pristine Ru(0001) compared to a-TiO2 with a surface OH density of 4.1 per nm², initial uptake of bis(2,4-dimethylpentadienyl)ruthenium with no inhibitor, precursor at 10 Pa | transition-state theory on rev-vdW-DF2//r2SCAN+rVV10 (no better than guessing on published processes) (remark: this method missed its lab check on sticking probabilities; first steps on ideal surfaces, not a film's selectivity; one patch of a glass that a learned potential made; this approach missed its lab check on selectivity; uptake on Ru(0001) may be too high; uptake on TiO2 may be too high) | decadic logarithm of the uptake rate ratio r(Ru(0001))/r(TiO2) at 150 °C: 2.6 | decadic logarithm of the uptake rate ratio r(Ru(0001))/r(TiO2) at 250 °C: 2.8 | decadic logarithm of the uptake rate ratio r(Ru(0001))/r(TiO2) at 350 °C: 3.3